DFT results

At the LDA level, A15 V3Ge (Pm-3n) shows a density of states within about 0.4 eV of the Fermi energy of 1.274 states/eV per atom.
At the PBEsol level, the (10-10) surface of Sr2Au3Al6 (P-62m) (6.9 Å film) shows a surface energy σ of 1.05 J/m².
According to LDA, the (110) surface of TiNiAl2 (P4/mmm) (4.0 Å film) has a work function Φ of 4.51 eV.
According to PBEsol0, MgCd3S4 (No. 215) has a modulus of rigidity (Hill average) of 19.06 GPa, a Young's modulus E in the Hill approximation of 52.11 GPa, an alloy formation enthalpy from the F-43m parent compounds CdS and MgS of -0.028 meV atom⁻¹, a polycrystalline Poisson's ratio ν (Hill average) of 0.367, a polycrystalline longitudinal sound velocity of 4.625 km/s and a polycrystalline shear wave velocity of 2.121 km/s.
At the rMS-RPBEl level, Sr4STe2Se (Cmmm) (remark: doubtful: it includes the strain energy of another functional's geometry) shows an alloy formation enthalpy from the Cmmm parent compounds Sr4SSe3 and Sr4STe3 of 36.40 meV atom⁻¹.
At the PBEsol+DMFT level, MgNi5AsP (C2/c) shows a max. long-lived d moment (PM state) of 0.096 Bohr magnetons, a maximum equal-time d-shell moment of 0.991 Bohr magnetons and a ratio of the quasiparticle effective mass to the band mass of 1.354.
At the r2SCAN level, CsSrBi (No. 129) shows an average electron effective mass of 0.19 m_e.
According to r2SCAN+D3(BJ), the (110) HfV2O6 surface (No. 12) (12.9 Å thick) has a CBM depth below vacuum of 4.40 eV.